Task: estimate the GW (G0W0@r2SCAN) result for tetragonal AlBCdSe$_{4}$ (space group I-4).
Answer: calculated band gap 3.34 eV

Q: What does DFT-r2SCAN give for cubic BeOs$_{2}$V (space group Fm-3m)?
A: The calculated band gap is 0.00 eV.